First-principles data

compound & symmetry & theory & magnetic moment per atom [μB per atom] \\
\hline
TaNi$_2$Pd intermetallic & P4/nmm & r2SCAN & 0.00 \\
digallium pentatelluride (Ga$_2$Te$_5$) & I4/m & r2SCAN+rVV10 & 0.00 \\
AlMoSb$_{11}$As$_{11}$Te$_{36}$ & P1 & r2SCAN+rVV10 & 0.00 \\
YFe$_3$Co$_2$ intermetallic & P6/mmm & r2SCAN & 1.80 \\